First-principles data

[HSE06] Cs2TaF2Br4 (C2/m): density of electronic states g(E) within roughly 0.2 eV on either side of the Fermi level = 0.494 states/eV per atom
[rigid-ion Morse (force field)] orthorhombic MgZnSiO4 (Imma): θD from elastic constants = 637.6 K
[rVV10] monoclinic vanadium trichloride (C2/m), two-dimensional crystal, 2L: work function Φ = 6.10 eV
[PBEsol] monoclinic Bi3AsSe3(010) slab (P21/m), d_slab = 6.3 Å: surface energy γ = 0.57 J/m2
[HSE12] rhombohedral Y2Fe3Al (R-3m), neutral O interstitial, supercell of 24 atoms: density of electronic states g(E) within roughly 0.4 eV on either side of the Fermi level = 0.367 states/eV per atom, spin polarization near the Fermi level = 4.14 %, total magnetization of the cell = 30.17 Bohr magnetons, largest local magnetic moment (spin contribution) = 3.199 Bohr magnetons
[r2SCAN] ZrTiTe3 (P21/m), (010) surface, 5.7 Å film: VBM depth below vacuum = 4.74 eV
[HSE06] MgSn3O4, neutral Sn vacancy (site 1 of 2) in a sheet, supercell of 32 atoms (remark: doubtful): electron affinity = 4.06 eV
[HSE06] monoclinic InAlTe3(010) slab (Cc), d_slab = 12.9 Å: surface energy γ = 0.30 J/m2